Calculated properties

gaseous Ti(OMe)3(OSiMe3), name: trimethoxo(trimethylsiloxo)titanium
functional: binary-encounter-Bethe (BEB) theory on G0W0 levels//ωB97X-D3(BJ)
remark: not checked against measurements
total electron-impact ionization cross section at 10 eV: 0.00250 Å²
total electron-impact ionization cross section at 12 eV: 0.978 Å²
total electron-impact ionization cross section at 15 eV: 3.97 Å²
total electron-impact ionization cross section at 20 eV: 11.3 Å²
total electron-impact ionization cross section at 30 eV: 21.8 Å²
total electron-impact ionization cross section at 50 eV: 30.8 Å²

a-InGaZnO₄ obtained at a quenching rate of 270 K ps⁻¹, In atom (bonded to 6 O; 3.97 Å from the defect) at an O vacancy holding one H (charge -1; as H on metal; the missing O was bonded to 1 In, 1 Ga and 2 Zn; nearest metals Ga at 1.7 Å, Zn at 1.9 Å, In at 2.1 Å, Zn at 2.2 Å and Zn at 3.4 Å)
functional: r2SCAN
remark: such values missed their lab check, which had only other elements; a learned potential made the glass; metals trap two of the electrons, and in HSE06 such forms are almost never as stable as charge +1
quadrupole coupling C_Q of ¹¹⁵In: -219 MHz
field-gradient asymmetry η: 0.82

amorphous In-Ga-Zn oxide (In:Ga:Zn = 2:1:2), In atom (bonded to 6 O; to 5 O without the defect; 3.82 Å from the defect) at interstitial H (charge -1; as a hydroxyl; nearest metals In at 2.6 Å, Zn at 2.6 Å, Zn at 2.6 Å, In at 2.7 Å and In at 2.8 Å)
functional: HSE06 on r2SCAN geometries
remark: such values missed their lab check, which had only other elements; a learned potential made the glass; it may ionize in a larger cell; metals trap two of the electrons, and in HSE06 such forms are almost never as stable as charge +1
quadrupole coupling C_Q of ¹¹⁵In: 252 MHz

amorphous oxide of In and Zn in the atomic ratio 1:2, Zn atom (neighbours O at 1.95, 1.96, 1.98 and 1.99 Å; nearest metal Zn at 2.81 Å; 2.31 Å from the defect) at interstitial H (charge +1; as a hydroxyl; nearest metals Zn at 2.3 Å, Zn at 2.4 Å, Zn at 2.6 Å, Zn at 2.6 Å and Zn at 2.6 Å)
functional: r2SCAN
remark: not checked against measurements; a learned potential made the glass; without the cell's charged background, about 0.2 eV higher per unit of positive charge; with the core hole its sign may differ
initial-state Zn 1s binding-energy shift (relative to its element's mean in the defect-free film): 0.52 eV
initial-state Zn 1s binding-energy shift (relative to the same atom without the defect): 0.35 eV